Simulation summary

low-density non-crystalline InGaZnO4 (mass density 4.75 g/cm³), O atom (bonded to 2 In and 1 Ga at 1.84 to 2.21 Å), defect-free, quenched sample 6 by LAK on r2SCAN geometries (remark: such values missed their lab check; a learned potential made the glass) → C_Q(¹⁷O) 5.70 MHz